First-principles data

YScAlN₃ [P3m1], neutral vacancy on the yttrium sublattice, 24-atom simulation cell | DFT-PBEsol (remark: doubtful) | net spin magnetisation per cell 0.280 μB | highest spin moment of any atom 0.027 μB
Ag2S [Cmcm], (100) surface, 7.0 Å film | DFT (LDA) | ionization potential 5.30 eV
(110) AuPdZn₂ surface [Fm3̄m], 6.6 Å slab | DFT-r2SCAN | work function Φ 4.78 eV
Mn2SSe [R-3m], neutral Se vacancy, 28-atom cell, from the pure elements | DFT-PBEsol | E_form 2.68 eV